Crystal, Space group, System, Method, Result
Sr2CdSeO6, Fm-3m, -, r2SCAN, isotropic Poisson ratio (VRH) 0.302; longitudinal sound velocity vl (polycrystalline) 6.136 km s⁻¹; vt (polycrystal) 3.268 km s⁻¹; ΘD (elastic) 464.2 K
ScSeO, "P-1, triclinic", -, r2SCAN, isotropic Poisson ratio (VRH) 0.152; vt (polycrystal) 2.744 km s⁻¹; ΘD (elastic) 346.3 K
BaBiN3, "Pm-3m, cubic", lattice fixed to that of BaBiO3, r2SCAN, isotropic Poisson ratio (VRH) 0.338; longitudinal sound velocity vl (polycrystalline) 4.386 km s⁻¹; vt (polycrystal) 2.171 km s⁻¹; ΘD (elastic) 283.9 K
PbNiO3, Pm-3m, -, PBEsol, isotropic Poisson ratio (VRH) 0.304; longitudinal sound velocity vl (polycrystalline) 5.490 km s⁻¹; vt (polycrystal) 2.911 km s⁻¹; ΘD (elastic) 438.9 K
Ca2AlNbO6, "Fm-3m, cubic", -, HSE06, isotropic Poisson ratio (VRH) 0.252; longitudinal sound velocity vl (polycrystalline) 8.875 km s⁻¹; vt (polycrystal) 5.108 km s⁻¹; ΘD (elastic) 754.4 K
ordered Ba0.75Sr0.25Po, "Pm-3m, cubic", -, vdW-DF-C09, isotropic Poisson ratio (VRH) 0.263; longitudinal sound velocity vl (polycrystalline) 2.981 km s⁻¹; vt (polycrystal) 1.690 km s⁻¹; ΘD (elastic) 159.8 K
cation-ordered rocksalt trilithium niobate, -, -, PBEsol, isotropic Poisson ratio (VRH) 0.244; longitudinal sound velocity vl (polycrystalline) 6.763 km s⁻¹; vt (polycrystal) 3.934 km s⁻¹; ΘD (elastic) 620.3 K
Cs2NaCrF6, "Fm-3m, cubic", -, PBEsol, isotropic Poisson ratio (VRH) 0.289; longitudinal sound velocity vl (polycrystalline) 3.817 km s⁻¹; vt (polycrystal) 2.080 km s⁻¹; ΘD (elastic) 273.3 K